Simulation summary

bare AlN(10-10), surface Al atom (bonded to 3 N, and to Cl of the adsorbate; 0.1 Å above the adsorbate-free surface's top heavy atom) beside the adsorbed product of the step MoO2Cl2 → MoO2Cl* + Cl*, coverage 1.08 per nm²; r2SCAN+rVV10 (remark: the product may have lower forms); distance from Al to its nearest bonded N neighbour: 1.88 Å; longest Al–N bond length: 1.92 Å; d(Al–Cl_ads): 2.17 Å
α-cristobalite SiO2(101) slab with single (Q3) silanols at a coverage of 4.9 nm⁻², Al atom (in C6H19AlN3; bonded to 3 N, and to O of the surface) of reacted Al(NMe2)3 (turned into C6H19AlN3 (with H from the slab, on O)), adsorbed at a surface density of 0.61 × 10¹⁴ per cm²; r2SCAN+rVV10 (remark: other products may be lower); distance from Al to its nearest bonded N neighbour: 1.79 Å; longest Al–N bond length: 1.99 Å; bond length between adsorbate Al and surface O: 1.72 Å; height z (z = 0 at the top heavy atom of the adsorbate-free surface): 1.6 Å